wurtzite GaN (space group P63mc), B on Ga's site next to Ca on Ga's site, charge 0, Cs symmetry by HSE06 at r²SCAN's lattice => bond length B-N (the shortest at the defect) 1.442 Å